MgZrO3 (R-3); r2SCAN; mean Bader atomic volume of magnesium 4.9 Å³; mean Bader atomic volume of zirconium 10.2 Å³; mean Bader atomic volume of oxygen 14.3 Å³
monoclinic Sr6P2NBr3 (No. 12); r²SCAN+rVV10; calculated band gap 1.85 eV
cubic Au7As (gold arsenide) (No. 225); r2SCAN; perceptual lightness L* 85; CIELAB red-green coordinate a* 3; CIE b* 5; chroma (C*ab) 6
RbZn4As3 (R-3m); r2SCAN; E above hull 20 meV/atom; cohesive energy (E_coh) 2.28 eV per atom; D_calc 5.26 g/cm^3
Ti4Pd3Cu2 (C2/m); r2SCAN; bulk resistivity times mean free path along the axis where the product is largest 20.9 ×10⁻¹⁶ Ω m²
triclinic CsAg2IrCl8 (cesium silver iridium chloride) (No. 2); HSE06; calculated band gap 0.14 eV
orthorhombic K2Zn3SiAs4 (No. 21); r2SCAN; electron effective mass 0.26 m_0
La4CoIn12 (Im-3m); r2SCAN; bulk modulus B0 59 GPa
tetragonal Sr2LaMg intermetallic (No. 99); r2SCAN; imaginary part of the interband dielectric function at 3 eV 4.8; imaginary part of the interband dielectric function at 5 eV 2.7
BaYCuTe3 (P21/m); r²SCAN+rVV10; Vzz at the Ba nucleus 2.40 ×10²¹ V/m²; EFG asymmetry parameter η at the Ba site 0.03; magnitude of CQ(Ba) 13.7 MHz; highest Ba NQR frequency 6.85 MHz; Vzz at the Y nucleus -1.42 ×10²¹ V/m²; EFG asymmetry parameter η at the Y site 0.06
triclinic Na3PaHf2Te6 (sodium protactinium hafnium telluride) (No. 2); r²SCAN+rVV10; mean Bader atomic volume of sodium 9.8 Å³; mean Bader atomic volume of protactinium 23.4 Å³; mean Bader atomic volume of hafnium 16.6 Å³; mean Bader atomic volume of tellurium 42.9 Å³
triclinic Cu5Sc5O13 (copper scandium oxide) (No. 1); r2SCAN; K/μ 2.40; longitudinal speed of sound 7.06 km s⁻¹; shear-wave speed cs 3.66 km s⁻¹; Debye-averaged speed of sound 4.09 km s⁻¹; Debye temperature 539 K; minimum lattice thermal conductivity 1.6 W/mK
orthorhombic SrMgSn intermetallic (No. 62); r2SCAN; ΔHf -0.67 eV per atom
monoclinic CsRbCoI4 (cesium rubidium cobalt iodide) (No. 11); r²SCAN+U+rVV10; E above hull 0.0 meV/atom; D_calc 4.29 g/cm^3; formation energy per atom including spin-orbit coupling -1.147 eV per atom
rhombohedral MnSnF6 (manganese tin fluoride) (No. 148); r²SCAN+U; Bader partial charge averaged over Mn sites 1.71 e; Bader partial charge averaged over Sn sites 2.86 e; Bader partial charge averaged over F sites -0.76 e
monoclinic Sc6InAs2Te3 (No. 12); r2SCAN; D(EF) 0.40 per eV per atom
orthorhombic LiY(CN2)2 (No. 60); r2SCAN; shear modulus G 15.2 GPa; Young modulus 40.5 GPa; Poisson coefficient 0.33; D_calc 2.78 g/cm^3; hydrostatic bulk modulus 30.1 GPa; universal anisotropy factor AU 7.9
scheelite-type rubidium periodate; r2SCAN; E above hull 93 meV/atom; cohesive energy (E_coh) 2.98 eV per atom; D_calc 4.02 g/cm^3; formation energy per atom including spin-orbit coupling -0.737 eV per atom; vs measured: density = 3.918 g/cm³ (tetragonal H0_4)
triclinic IrCu7Zn4 intermetallic (No. 2); r2SCAN; atomic volume 12.4 A^3/atom
orthorhombic CsHgSbTe3 (No. 36); r²SCAN+rVV10; Sb 5p orbital occupancy per atom 2.7; Te 5s orbital occupancy per atom 1.9; centre of gravity of the occupied Te 5s states with respect to the top of the valence band -10.72 eV; Te 5p orbital occupancy per atom 4.6; centre of gravity of the occupied Te 5p states with respect to the top of the valence band -1.97 eV
cubic Sr4P2Se (No. 227); HSE06; calculated min. direct gap 1.83 eV; bandgap calculated with spin–orbit coupling (SOC) 1.82 eV
monoclinic MgNi3(P2O7)2 (No. 14); r²SCAN+U shifted to the HSE06 gap; lowest photon energy with direct absorption coefficient α_dir ≥ 1 μm⁻¹ 5.38 eV; calculated absorption onset relative to the band gap 0.05 eV; lowest photon energy with direct absorption coefficient α_dir ≥ 10 μm⁻¹ 6.55 eV; direct absorption coefficient at 589 nm 0.00 per μm; ideal solar cell efficiency for a 0.5 μm thick absorber with direct absorption only 0.0 %
Ti3Mn3Ge2Si (P-62m); r2SCAN; Bader partial charge averaged over Ti sites 1.30 e; Bader partial charge averaged over Mn sites 0.15 e; Bader partial charge averaged over Ge sites -1.56 e; Bader partial charge averaged over Si sites -1.24 e
tetragonal Ba3Sc2O7 (barium scandium oxide) (No. 139); r2SCAN; bulk resistivity times mean free path along the axis where the product is largest 44.7 ×10⁻¹⁶ Ω m²; spin polarization of the current -100 %